Calculated properties

rev-vdW-DF2 predicts that CH2OH adsorbed on Mo(321) with an Br precoverage of 6.3 nm⁻² (1.11 nm² cell) (remark: the layer rearranges into a higher form than its reference, and a lower one may exist) has a shortest C–Mo bond length between adsorbate and surface of 2.34 Å, a shortest O–Mo bond length between adsorbate and surface of 2.20 Å, a maximum C-H bond length within the adsorbate of 1.11 Å, a C–O bond length in the adsorbate of 1.46 Å and an O–H bond length in the adsorbate of 0.99 Å.